optB88-vdW gives Pd2MgAl in P4/mmm (remark: doubtful: it includes the strain energy of another functional's geometry) a mixing energy relative to PdAl and PdMg in the Pm-3m structure of -26.25 meV per atom.